According to rVV10, trigonal GST (-1.6% (0001) biaxial strain) has an out-of-plane strain normal to (0001) of 1.612 %.
According to PBE+D3(BJ), trigonal ordered HfS<sub>1.75</sub>Se<sub>0.25</sub> in P3m1, #156 (-2.25% (0001) biaxial strain) has an out-of-plane strain normal to (0001) of 0.775 %.
According to DFT-PBEsol, 8H-zinc sulfide in P6<sub>3</sub>mc, #186 (+1% (0001) biaxial strain) has an out-of-plane strain normal to (0001) of -0.638 %.
According to DFT-r2SCAN, rhombohedral Zr<sub>2</sub>Ti<sub>2</sub>CN<sub>3</sub> in R-3m, #166 (+0.75% (0001) biaxial strain) has an out-of-plane strain normal to (0001) of -0.507 %.
According to rev-vdW-DF2, rhombohedral PbGeMo<sub>2</sub>Te<sub>6</sub> in R3, #146 (+1% (0001) biaxial strain) has an out-of-plane strain normal to (0001) of -1.456 %.
At the DFT-PBEsol level, rhombohedral Zr<sub>2</sub>Ti<sub>2</sub>VN<sub>5</sub> in R-3m, #166 (-1.6% (0001) biaxial strain) shows an out-of-plane strain normal to (0001) of 1.357 %.
According to DFT-PBEsol, hexagonal TaSiC<sub>2</sub> in P6<sub>3</sub>mc, #186 (+3.6% (0001) biaxial strain) has an out-of-plane strain normal to (0001) of -2.821 %.
At the DFT (LDA) level, Li2NbOsO6 in R3 (+2.4% biaxial strain in the (0001) plane) shows an out-of-plane strain normal to (0001) of -2.026 %.
According to DFT-PBEsol, ThGa2 in P6/mmm (-0.75% biaxial strain in the (0001) plane) has an out-of-plane strain normal to (0001) of 0.763 %.
At the DFT (LDA) level, rhombohedral Hf<sub>3</sub>Nb<sub>2</sub>C<sub>5</sub> in R-3m, #166 (+0.8% (0001) biaxial strain) shows an out-of-plane strain normal to (0001) of -0.485 %.
At the DFT (LDA) level, MgZn in P-6m2 (+0.75% biaxial strain in the (0001) plane) shows an out-of-plane strain normal to (0001) of -0.338 %.
At the PBE+D3(BJ) level, trigonal VSn<sub>4</sub>S<sub>9</sub>Se in P3m1, #156 (+1.2% (0001) biaxial strain) shows an out-of-plane strain normal to (0001) of -1.264 %.